DFT results

1. Cu2ZnHfS4 [I-42m], (001) surface: r2SCAN (remark: may be polar) surface energy γ 1.28 J m⁻²
2. lithium chromium oxide (Li₂CrO₄) [R-3, no. 148], (3-1-21) face, NM calculation: r2SCAN surface energy γ 0.45 J m⁻²
3. tungsten phosphide (WP₃) [Pnma, no. 62], (100) face: r2SCAN surface energy γ 1.24 J m⁻²
4. ErPt₅Ga₂ intermetallic [I4/mmm, no. 139], (001) face: r2SCAN surface energy γ 1.31 J m⁻²
5. Ge₃Si [P3m1, no. 156], (01-12) face: r2SCAN (remark: may be polar) surface energy γ 1.29 J m⁻²
6. Cs₂Pt(CN)₄ [I4/mcm, no. 140], (111) face: r2SCAN surface energy γ 0.13 J m⁻²
7. silver scandium sulfide (AgScS₂) [P3m1, no. 156], (01-11) face: r2SCAN surface energy γ 0.46 J m⁻²
8. titanium tantalum tungsten nitride (Ti₈TaW₁₁N₂₀) [Pm, no. 6], (20-3) face: r2SCAN surface energy γ 2.69 J m⁻²
9. low-temperature phase MnBi [P6₃/mmc, no. 194], (21-30) face: r2SCAN surface energy γ 0.71 J m⁻²
10. zirconium antimonide (Zr₃Sb) [P4₂/n, no. 86], (100) face: r2SCAN surface energy γ 1.57 J m⁻²
11. Cu5Nb4O12 [C2/m], (111) surface: r2SCAN (remark: may be polar) surface energy γ 0.73 J m⁻²
12. Hf2ZrTa2Fe2Os5Ir3Al5 [C2], (11-2) surface, no spin: r2SCAN (remark: may be polar) surface energy γ 3.15 J m⁻²
13. hafnium vanadium oxide (HfVO₃) [R-3, no. 148], (10-14) face: r2SCAN+U surface energy γ 1.34 J m⁻²
14. Ti2N3H2 [R-3m], (0001) surface: r2SCAN+D4 surface energy γ 0.24 J m⁻²
15. indium aluminum nitride (In₅Al₇N₇) [P3m1, no. 156], (0001) face: r2SCAN surface energy γ 0.25 J m⁻²
16. VMo₇ intermetallic [P4/mmm, no. 123], (312) face: r2SCAN surface energy γ 3.16 J m⁻²
17. CaLaGaHfO₆ [Pc, no. 7], (010) face, differently terminated: r2SCAN surface energy γ 1.40 J m⁻²
18. FePdP [P-62m], (11-21) surface: r2SCAN surface energy γ 1.12 J m⁻²
19. Sc₅Pd₄Pt₅ZnSn₄ [Imm2, no. 44], (010) face: r2SCAN surface energy γ 1.10 J m⁻²
20. Nb₃W₂Si₃C [C2/m, no. 12], (100) face: r2SCAN+rVV10 surface energy γ 2.58 J m⁻²
21. W2Re3O2N8H5 [P1], (11-1) surface: r2SCAN+rVV10 (remark: may be polar) surface energy γ 2.26 J m⁻²
22. MnCo intermetallic [Pm-3m, no. 221], (100) face: r2SCAN surface energy γ 2.33 J m⁻²
23. corundum-type Ti₂O₃, (11-20) face: r2SCAN surface energy γ 1.45 J m⁻²
24. LaMgSn intermetallic [Pnma, no. 62], (210) face: r2SCAN surface energy γ 0.81 J m⁻²